Calculated properties

PBEsol predicts that a neutral Ga vacancy in zinc-blende GaSb (space group F-43m) (32-atom cell, Sb-rich) has a formation energy of 1.82 eV.
LDA gives W substituting for Nb in Ti2NbN3 (space group I4/mmm) (1 in 5) a mean density of states in a window of roughly ±0.4 eV centred on EF of 0.429 states/eV per atom.
PET-OMat-S (machine-learned potential) predicts that Sn3TiS4Se4 (space group R3m) has a second-order elastic constant C44 of 19.80 GPa and a max. Γ phonon freq. (computed cell) of 313.1 cm⁻¹.
PBE gives GaScN2 (space group P4/mmm) a B0 of 191 GPa.
PBE predicts that sulfur incorporated on the tellurium sublattice (site 1 of 3) in Cd4SeTe3 (space group P3m1) (1 in every 12 substituted) has a substitution energy of -0.24 eV.
r2SCAN predicts that C substituting for As (site 2 of 2) in Nb4As3P (space group C2) (1 in 12) (remark: doubtful) has a substitution energy of 2.12 eV.
PBE gives the pseudobrookite TiFe2O5 (001) surface (15.2-Å-thick slab) (remark: not the ground state; doubtful) a mean density of states in a window of roughly ±0.2 eV centred on EF of 0.255 states/eV per atom and a degree of spin polarisation around EF of -0.14 %.
PBEsol predicts that the Zr3CN2 (10-10) surface (space group P-3m1) (8.5-Å-thick slab) has a mean density of states in a window of roughly ±0.2 eV centred on EF of 0.319 states/eV per atom.